- CoPt9Cu2 in #123: r²SCAN d ln M/d ln V 0.40, bulk modulus B 244 GPa
- VNi6Sb in #123: r²SCAN N(E_F) with SOC 0.82 per eV per atom
- NaLiNH in #62: r²SCAN Bader volume averaged over Na sites 10.1 Å3, Bader volume averaged over Li sites 3.5 Å3, Bader volume averaged over N sites 26.9 Å3, Bader volume averaged over H sites 4.9 Å3
- GaRuF6 in #148: r²SCAN shifted to the HSE06 gap n_∞ 1.62, clamped-ion dielectric permittivity ε(∞) 2.63, refractive index at 589 nm 1.64, optical birefringence (λ → ∞) 0.003, birefringence (λ = 589 nm) 0.006, Abbe number (ν_d) 33
- Ce4PuO10 in #139: r²SCAN+U largest spin magnetic moment in an atom-centered sphere 3.62 μ_B
- Ba5Sb in #123, 121Sb Mössbauer spectrum: r²SCAN δ(Sb) relative to InSb 1.00 mm/s, Sb quadrupole coupling constant -4.15 mm/s, principal EFG component V_zz at the Sb site 9.46 ×10²¹ V/m², asymmetry parameter η of the Sb EFG tensor 0.00
- Ni2PtSi4 in #166: r²SCAN small-sphere absorption in water over the 400–700 nm range 15 μm²/μm³, small-sphere absorption in water over the 700–1350 nm range 6.4 μm²/μm³
- C18H18Br2O10 in #2: r²SCAN+rVV10 m_e* 9.70 m_e
- DyFe2B2 in #139: r²SCAN closest Fe–B contact distance 2.09 Å, closest Dy–B contact distance 2.76 Å
- V4WRu3 in #47: r²SCAN occupation n_3d per V atom 3.8, centroid of the occupied V 3d PDOS (E_F = 0) -2.66 eV, occupation n_5d per W atom 5.1, centroid of the occupied W 5d PDOS (E_F = 0) -2.86 eV, occupation n_4d per Ru atom 7.3, centroid of the occupied Ru 4d PDOS (E_F = 0) -3.54 eV
- WMo2Br12 in #162: r²SCAN+U+rVV10 energy above the ground-state hull 2 meV per atom, mass density 5.04 g cm⁻³
- La6CBi3 in #14: r²SCAN+rVV10 Bader volume averaged over La sites 28.8 Å3, Bader volume averaged over C sites 19.6 Å3, Bader volume averaged over Bi sites 45.2 Å3